Sc$_3$Ag$_2$Al (P4/mmm, no. 123) by r2SCAN meta-GGA => ε$_2$^inter(3 eV) 8.5, ε$_2$^inter(5 eV) 6.3
Ti$_2$ON (P4/mmm, no. 123) by r2SCAN meta-GGA => ε$_2$^inter(0.5 eV) 110, ε$_2$^inter(0.75 eV) 39, ε$_2$^inter(1 eV) 21, ε$_2$^inter(1.25 eV) 12, ε$_2$^inter(1.5 eV) 7.7, ε$_2$^inter(2 eV) 3.7
TaMoPt$_2$ (I4/mmm, no. 139) by r2SCAN meta-GGA => ε$_2$^inter(3 eV) 19, ε$_2$^inter(5 eV) 14
Sc$_5$Cu$_4$In (P4/mmm, no. 123) by r2SCAN meta-GGA => ε$_2$^inter(0.5 eV) 58, ε$_2$^inter(0.75 eV) 23, ε$_2$^inter(1 eV) 13, ε$_2$^inter(1.25 eV) 11, ε$_2$^inter(1.5 eV) 11, ε$_2$^inter(2 eV) 9.9
Mg$_6$IrPt$_2$ (P$\bar{3}$m1, no. 164) by r2SCAN meta-GGA => ε$_2$^inter(0.5 eV) 54, ε$_2$^inter(0.75 eV) 45, ε$_2$^inter(1 eV) 51, ε$_2$^inter(1.25 eV) 34, ε$_2$^inter(1.5 eV) 21, ε$_2$^inter(2 eV) 17
YRh$_7$ (Fm$\bar{3}$m, no. 225) by r2SCAN meta-GGA => ε$_2$^inter(0.5 eV) 225, ε$_2$^inter(0.75 eV) 104, ε$_2$^inter(1 eV) 72, ε$_2$^inter(1.25 eV) 47, ε$_2$^inter(1.5 eV) 35, ε$_2$^inter(2 eV) 22
CaAl12 (I4/mmm) by r2SCAN meta-GGA => ε$_2$^inter(0.5 eV) 188, ε$_2$^inter(0.75 eV) 122, ε$_2$^inter(1 eV) 81, ε$_2$^inter(1.25 eV) 73, ε$_2$^inter(1.5 eV) 49, ε$_2$^inter(2 eV) 29
Mg3Pd4Si (I4/mmm) by r2SCAN meta-GGA => ε$_2$^inter(3 eV) 8.4, ε$_2$^inter(5 eV) 5.0
LaMg$_2$Ga$_4$ (Immm, no. 71) by r2SCAN meta-GGA => ε$_2$^inter(3 eV) 14, ε$_2$^inter(5 eV) 6.7
V$_4$Mo$_3$Ru (P4/mmm, no. 123) by r2SCAN meta-GGA => ε$_2$^inter(3 eV) 27, ε$_2$^inter(5 eV) 13
Mg2Ni3Zn (P63/mmc) by r2SCAN meta-GGA => ε$_2$^inter(3 eV) 11, ε$_2$^inter(5 eV) 4.7
Sr$_2$Rh (Fm$\bar{3}$m, no. 225) by r2SCAN meta-GGA => ε$_2$^inter(3 eV) 6.7, ε$_2$^inter(5 eV) 2.3